Crystal  Symmetry  Case  Method  Remark  Result
clean C54-TiSi2(001)  -  F atom (bonded to C) of intact adsorbed CF, 0.64 nm⁻² coverage  RPBE ΔSCF on r2SCAN+rVV10 geometries  its lab check passed, but had no case like this; the thin slab distorts; the surface is metastable, as it has a lower form; at best metastable, as a reacted form is lower  F 1s core-level binding energy (CLBE, Fermi-level reference, aligned to one measured peak) 685.45 eV
the gas-phase protolysis Nb((CH3)3CN)(N(CH3)2)3 + CH3OH → Nb((CH3)3CN)(N(CH3)2)2(CH3O) + HN(CH3)2  -  -  PBE0-D3(BJ)//ωB97X-D3(BJ)  the same calculation in ωB97M-V missed its lab check on transition metals' reaction enthalpies  ΔH_rxn at 298 K -54.7 kJ mol⁻¹
copper  Fm-3m  (100) cleavage with Hf replacing Cu atoms at the fracture plane, Γ_Hf = 3.92 nm⁻² (1 per 4 primitive 2D cells), cell charge q = 0, cleaved between atomic planes spaced by 1.79 Å  r2SCAN  -  normal traction Tn at rigid opening δ = 0.25 Å 17.5 GPa; normal traction Tn at rigid opening δ = 0.45 Å 22.8 GPa; normal traction Tn at rigid opening δ = 0.61 Å 23.8 GPa; normal traction Tn at rigid opening δ = 0.65 Å 23.8 GPa; normal traction Tn at rigid opening δ = 0.9 Å 21.8 GPa; normal traction Tn at rigid opening δ = 1.4 Å 13.9 GPa
a shorted capacitor of polar (Pca21) ZrO2 (001) between Ti-ended TiN(111) electrodes  -  8 cation planes thick, rock-salt TiN strained to fit the film, abrupt single-domain model, polarization counted from cubic fluorite, with 1/2 O removed and 1/2 F added for each outermost cation at its top interface, polarized toward the top interface  PBEsol on r2SCAN+rVV10 geometries  not checked against measurements  normal component of the electric field within the film (negative if directed against the polarisation) -0.8 MV/cm
borophosphosilicate glass (BPSG) with 3 B and 2 P atoms per 14 Si atoms (Si28B6P4O75 cell)  -  reaction P-O + H2S → P-SH + H-O of one molecule with one P-O bond, single representative site, bond length 1.56 Å, bond angle 134° at the leaving O, nearest neighbors 4 O for the attacked P and 1 P and 1 Si for the leaving O  r2SCAN on r2SCAN+rVV10 geometries  the same calculation in r2SCAN+rVV10 missed its lab check on reaction energies; the glass is a bond-switching model  energy of the product minus that of the free molecule plus the empty glass 1.04 eV
thermal ALD of RuAl on Al-terminated RuAl(100) from RuCp2, then Al(C2H5)3  -  doses: 10 Pa for 2 s then 100 Pa for 10 s, with 5 s purges  a mean-field microkinetic model on optB88-vdW//rev-vdW-DF2 (worse than guessing on published processes)  this model missed its lab check; the model has no sink for the precursor's carbon, so any that stays limits growth; the cycles deposit an excess of the co-reactant's metal, off the film's composition, with solid Al4C3 favoured; the co-reactant alone keeps depositing its own metal  net growth per cycle (GPC) of Ru at 400 °C 0.32 atoms/nm²
C2H2(ads) → 2 CH(ads) on Rh(100)  -  -  harmonic transition-state theory on RPBE//rev-vdW-DF2  -  log₁₀ of the forward rate constant kf (s⁻¹) at 200 °C 0.3; log₁₀ of the forward rate constant kf (s⁻¹) at 300 °C 2.5; log₁₀ of the forward rate constant kf (s⁻¹) at 400 °C 4.1; 300 °C reverse rate constant per site at unit coverages, log10(k/s⁻¹) -2.5; log10 of the reaction probability per gas-surface collision at 300 °C 0.0
germanium dangling bond back-bonded to three oxygen atoms near the interface of GeO2 with Ge(001)  -  3.7 Å into the amorphous GeO2 from interface 2, total charge 0, reaction: Ge• + H2O → Ge-OH + H  HISS  one path at one site in one model; the released atom ends up bonded, not free; the reactants have a lower arrangement; not checked against measurements  Ea,fwd 1.74 eV; reaction energy 0.01 eV
wurtzite zinc oxide  -  defect pair of a silver-for-zinc substitution and a missing oxygen atom, N↑ − N↓ equivalent to 1 μB at q = 0 and 0 μB at q = -1  HSE06  one charge is never the lowest (negative U); such values missed their lab check  emission linewidth at 0 K for hole capture by the -1 charge state 0.37 eV
the reaction Ir(hfac)* + O* → Ir* + CF3C(O)2CHC(CF3)O* on Ir(100)  -  hfac: hexafluoroacetylacetonate  optB88-vdW//rev-vdW-DF2  the same calculation in rev-vdW-DF2 missed its lab check; only an estimate, as no saddle converged  reaction barrier referenced to the separately adsorbed reactants 1.29 eV
fluorinated monoclinic HfO2(001) surface with 7.6 bridging F atoms per nm²  -  surface Hf atom (bonded to 4 O and 2 F, and to C of the adsorbate; 1.0 Å below the adsorbate-free surface's top heavy atom) beside intact adsorbed Ru(EtCp)2, 0.95 nm⁻² coverage  r2SCAN on r2SCAN+rVV10 geometries  one of several forms of this termination; the surface is metastable, as it has a lower form  Bader effective charge of hafnium in the ground state 2.64 e
Si(100)-(2×1), with one H on each dimer atom  -  etch step (*Si)2SiBr2 → the surface without it + SiBr2(g) (SiBr2 leaving; once the site has reacted with 1 HBr), 1.18 nm² cell  HSE06-D3(BJ)//r2SCAN+rVV10 with a ωB97M-V cluster correction  r2SCAN+rVV10 missed its lab check on barriers; a lower path may exist; the products lie above the transition state; the saddle covers only part of the step  effective activation energy Ea,eff (largest rise from any state to any subsequent state, desorption included) 3.57 eV